First-principles data

isolated slab with 8 metal-atom layers built from bulk P21/c Hf0.5Zr0.5O2 in the (-101) orientation, layered Hf/Zr ordering, 3 adsorbed H2O per face, 35 Å² surface cell by r²SCAN+rVV10 (remark: not checked against measurements) → surface stress along the cell's 5.21 Å edge (positive if tensile) 1.59 N/m, surface stress perpendicular to the cell's 5.21 Å edge (positive if tensile) -0.84 N/m, magnitude of the shear surface stress along the cell's 5.21 Å edge 0.01 N/m